Simulation summary

We ran DFT (LDA) on SiGe2C (P3m1) and found that its density of states within about 0.2 eV of the Fermi level is 0.333 states/eV per atom and its mean Fermi velocity is 7.498 10⁵ m/s.